Calculated properties

carbon substituting for oxygen together with added fluorine near the amorphous Al₂O₃/amorphous InGaZnO₄ interface, depth in a-InGaZnO₄ = 6.3 Å, relative to interface 2; HISS (remark: one site in one model; shallow levels aren't counted; includes a wider rearrangement of the stack); preferred charge state for a Fermi level at the valence band top of amorphous InGaZnO₄ 4 e; thermodynamically stable charge state for EF at the a-InGaZnO₄ CBM 3 e